Calculated properties

According to optB88-vdW on rev-vdW-DF2 geometries, an ordered monolayer of the silanetriol C6H8O3Si (O-H* + R-Si(OH)3 → O-Si(OH)2R* + H2O, R = phenyl) on hydroxylated α-quartz SiO2(0001) (9.7 geminal silanols/nm²) (remark: not checked against measurements; the silanes aren't cross-linked; a small difference, which magnifies errors; at one density or more, includes a rearrangement of the surface) has a reaction energy per added molecule (on going from 3.25 to 4.87 per nm², negative if favourable) of -1.3 eV.
At the transition-state theory on ωB97M-V//r2SCAN+rVV10 level, the reaction C2H5S* + H2 → EtSH + H* at a full inhibitor layer of ethanethiol (bound by EtSH + OH* → C2H5S* + H2O; 4.5 per nm²) on amorphous Al2O3 surface with an OH density of 7.2 nm⁻² (A = 1.11 nm², P = 10 Pa) (remark: r2SCAN+rVV10 missed its lab check on layers' densities and losses; an approximate top, which may be no true saddle; one patch of a glass that a learned potential made; the slab has a lower form) shows a log10 of the net rate per site in s⁻¹, ignoring competing reactions (150 °C) of -17.5, a log10 of the net rate per site in s⁻¹, ignoring competing reactions (250 °C) of -13.7, a log10 of the net rate per site in s⁻¹, ignoring competing reactions (350 °C) of -11.2 and a log10 of the net rate per site in s⁻¹, ignoring competing reactions (450 °C) of -9.3.